formula & space group & system & functional & remark & substitution energy [eV] \\
\hline
rutile tin dioxide & - & N atom occupying an O lattice site, substituted fraction x = 1/32 & r2SCAN+D3(BJ)-ATM & - & 4.58 \\
IrCo3Si4 & R3, rhombohedral & Fe atom occupying an Ir lattice site, substituted fraction x = 1/4 & AM05 & doubtful: it includes the strain energy of another functional's geometry & -0.07 \\
KCuH3 & I4/mcm, tetragonal & Rb atom occupying a K lattice site, substituted fraction x = 1/8 & DFT-PBE & doubtful: it includes the strain energy of another functional's geometry & 0.18 \\
ScInGa2O6 & P-3m1, trigonal & Ge atom occupying a Ga lattice site, substituted fraction x = 1/6 & SevenNet-0 (machine-learned potential) & - & 1.32 \\
TaSn2S5Se & P3m1, trigonal & I atom occupying a S lattice site (site 4 of 5), substituted fraction x = 1/20 & DFT-PBE & doubtful: it includes the strain energy of another functional's geometry & 0.13 \\
In3Ga4AlP8 & Pm & Si substituting for Ga (site 2 of 4), 1 in 8 & r2SCAN+D3(BJ) & doubtful: it includes the strain energy of another functional's geometry & 1.56 \\
Ge3Sb2Se6 & Cm, monoclinic & Sn atom occupying a Sb lattice site (site 1 of 2), substituted fraction x = 1/6 & rVV10 & - & -0.79 \\
magnesium indium sulfide & I41/amd, tetragonal & Ag atom occupying a Mg lattice site, substituted fraction x = 1/4 & SevenNet-l3i5 (machine-learned potential) & - & 2.65 \\
ordered Ba0.5Ca0.5F2 & R-3m, rhombohedral & Na atom occupying a Ba lattice site, substituted fraction x = 1/4 & PET-OMat-S (machine-learned potential) & - & 5.99 \\
ZrTi2 & P-6m2, hexagonal & Ta atom occupying a Zr lattice site, substituted fraction x = 1/12 & DFT-r2SCAN & - & 0.17 \\
Ba2CuHgS4 & P4/mmm, tetragonal & P atom occupying a S lattice site (5-fold site), substituted fraction x = 1/16 & MACE-MPA-0 (machine-learned potential) & - & 1.94 \\
Cd3S2Se & P3m1, trigonal & As atom occupying a S lattice site (site 2 of 2), substituted fraction x = 1/8 & r2SCAN+D3(BJ)-ATM & - & 2.55 \\
LiLaTi2O6 & Pmm2, orthorhombic & Hf atom occupying a Ti lattice site, substituted fraction x = 1/8 & DFT (LDA) & doubtful: it includes the strain energy of another functional's geometry & -0.82 \\
YCoGa5 & P4/mmm, tetragonal & Ni atom occupying a Co lattice site, substituted fraction x = 1/4 & DFT (LDA) & doubtful: it includes the strain energy of another functional's geometry & 0.08 \\
NiAs-type SnCu & P63/mmc & Co substituting for Cu, 1 in 16 & PET-OMat-S (machine-learned potential) & - & -0.13 \\
ScAgSn & P31m, trigonal & Al atom occupying a Sn lattice site (next to 6 Ag and 3 Sc), substituted fraction x = 1/9 & DFT-PBEsol & - & 0.13 \\